First-principles data

1. Co4TiZr3Ge4 (Pm): DFT-PBEsol density of states N(E) averaged over approximately EF ± 0.4 eV 0.744 states/eV per atom
2. Sn2FeBa3O9 (P-3m1), at 5 GPa: DFT-r2SCAN density of states N(E) averaged over approximately EF ± 0.4 eV 0.099 states/eV per atom, DOS spin polarization near EF 95.65 %, highest spin magnetic moment among all atomic sites 3.481 μ_B
3. TaHf2Cu6As6 (P-31m): optPBE-vdW density of states N(E) averaged over approximately EF ± 0.4 eV 0.387 states/eV per atom
4. GaCr (Pm-3m): DFT (LDA) density of states N(E) averaged over approximately EF ± 0.4 eV 1.095 states/eV per atom, highest spin magnetic moment among all atomic sites 2.404 μ_B
5. BaLuP2O8 (P-3m1), at 4 GPa: DFT-HSE06 density of states N(E) averaged over approximately EF ± 0.4 eV 0.613 states/eV per atom
6. Al6MoNb (Cmmm): DFT (LDA) density of states N(E) averaged over approximately EF ± 0.4 eV 0.361 states/eV per atom
7. Ti2Zr3Si3 (Cmcm), -1% biaxial strain in the (100) plane: DFT-r2SCAN density of states N(E) averaged over approximately EF ± 0.4 eV 0.744 states/eV per atom
8. Ge2Sb2Se5 (P3m1): revTPSS density of states N(E) averaged over approximately EF ± 0.4 eV 0.332 states/eV per atom
9. GaFe8C4 (I4/m), on the lattice of Fe8GaN4: DFT-PBEsol density of states N(E) averaged over approximately EF ± 0.4 eV 0.968 states/eV per atom, DOS spin polarization near EF -48.67 %, highest spin magnetic moment among all atomic sites 1.331 μ_B
10. PbTa3 (I-42m), -4.5% biaxial strain in the (110) plane: r2SCAN+rVV10 density of states N(E) averaged over approximately EF ± 0.4 eV 0.648 states/eV per atom
11. Sc2Ni9Ga (P4/mmm), -1.2% biaxial strain in the (001) plane: DFT-r2SCAN density of states N(E) averaged over approximately EF ± 0.4 eV 0.613 states/eV per atom, DOS spin polarization near EF -53.97 %, highest spin magnetic moment among all atomic sites 0.407 μ_B
12. PbSnCu8Pt6 (P-1), -1.5% biaxial strain in the (001) plane: r2SCAN+rVV10 density of states N(E) averaged over approximately EF ± 0.4 eV 0.319 states/eV per atom
13. BiAm (R-3m): vdW-DF2 density of states N(E) averaged over approximately EF ± 0.4 eV 2.623 states/eV per atom, highest spin magnetic moment among all atomic sites 6.565 μ_B
14. VMo3S8 (P-6m2): rSCAN density of states N(E) averaged over approximately EF ± 0.4 eV 0.090 states/eV per atom, DOS spin polarization near EF -37.98 %, highest spin magnetic moment among all atomic sites 0.983 μ_B
15. DyCuPb (F-43m): HISS (remark: doubtful: the cells may be in different spin or electronic states, so their differences needn't come from the stated change) density of states N(E) averaged over approximately EF ± 0.4 eV 1.357 states/eV per atom, DOS spin polarization near EF -92.70 %, highest spin magnetic moment among all atomic sites 4.936 μ_B
16. B5Al3PSb7 (Pmm2), -2.4% uniaxial strain along [100]: r2SCAN+D3(BJ) density of states N(E) averaged over approximately EF ± 0.4 eV 0.083 states/eV per atom
17. Al3Ru4Ti (Cmmm): BEEF-vdW (remark: doubtful: the average over energy may be far from the value at the Fermi level itself, and can even change the other way) density of states N(E) averaged over approximately EF ± 0.4 eV 0.757 states/eV per atom
18. AlTi3C2 (P63/mmc), +4.5% shear strain between [1-100] and [0001]: DFT-PBEsol density of states N(E) averaged over approximately EF ± 0.4 eV 0.327 states/eV per atom, strain energy 9.712 meV atom⁻¹, shear stress 5.514 GPa
19. Y4Si2SeS (R3m): vdW-DF-C09 density of states N(E) averaged over approximately EF ± 0.4 eV 0.442 states/eV per atom
20. PdNiPt8La2 (P6/mmm), -2% biaxial strain in the (10-10) plane: DFT-r2SCAN density of states N(E) averaged over approximately EF ± 0.4 eV 0.662 states/eV per atom, strain energy 14.04 meV atom⁻¹, average in-plane normal stress (+ tensile, − compressive) -6.412 GPa
21. MoNb2TiS8 (Imm2), at 1.5 GPa: DFT (LDA) density of states N(E) averaged over approximately EF ± 0.4 eV 0.654 states/eV per atom
22. CuCo4Se8 (F-43m), -1% biaxial strain in the (111) plane: GAM density of states N(E) averaged over approximately EF ± 0.4 eV 0.701 states/eV per atom, strain energy 0.851 meV atom⁻¹, average in-plane normal stress (+ tensile, − compressive) -0.657 GPa
23. In2Rh (Fddd): N12 density of states N(E) averaged over approximately EF ± 0.4 eV 0.509 states/eV per atom
24. InAu3Sb2 (Cmcm), +1% uniaxial strain along [100]: DFT-HSE06 density of states N(E) averaged over approximately EF ± 0.4 eV 0.312 states/eV per atom
25. SnPtSe3 (P-1), P-1 order: rev-vdW-DF2 density of states N(E) averaged over approximately EF ± 0.4 eV 0.263 states/eV per atom
26. CoHgF2 (R-3m), spins tetrahedral: DFT (LDA) density of states N(E) averaged over approximately EF ± 0.4 eV 0.775 states/eV per atom, highest spin magnetic moment among all atomic sites 2.374 μ_B, relative energy vs. the run started with all spins parallel 112.4 meV per Co atom
27. Ti8C2N3 (C2/m), +0.75% biaxial strain in the (001) plane: DFT-r2SCAN density of states N(E) averaged over approximately EF ± 0.4 eV 0.515 states/eV per atom, strain energy 1.627 meV atom⁻¹, average in-plane normal stress (+ tensile, − compressive) 3.029 GPa
28. Cu4CaP2 (P42/mnm): DFT-PBEsol density of states N(E) averaged over approximately EF ± 0.4 eV 0.213 states/eV per atom
29. V2WTaS8 (P3m1): r2SCAN+D3(BJ) density of states N(E) averaged over approximately EF ± 0.4 eV 0.268 states/eV per atom, DOS spin polarization near EF -32.08 %, Voigt–Reuss–Hill shear modulus 34.16 GPa, isotropic Young's modulus in the Voigt–Reuss–Hill (VRH) scheme 84.77 GPa, elastic modulus C11 206.8 GPa, elastic modulus C12 59.41 GPa
30. In3Cu4Ni4Pd (P3m1), at 3 GPa: r2SCAN-L density of states N(E) averaged over approximately EF ± 0.4 eV 0.520 states/eV per atom
31. Al2RhNiRu2 (P4mm), at 5 GPa: revTPSS density of states N(E) averaged over approximately EF ± 0.4 eV 0.856 states/eV per atom
32. Cr2Sc2Ba3As2O5 (I4/mmm), -3% biaxial strain in the (100) plane, other dimensions held: DFT-PBEsol density of states N(E) averaged over approximately EF ± 0.4 eV 0.277 states/eV per atom, highest spin magnetic moment among all atomic sites 2.438 μ_B, average in-plane normal stress (+ tensile, − compressive) -6.786 GPa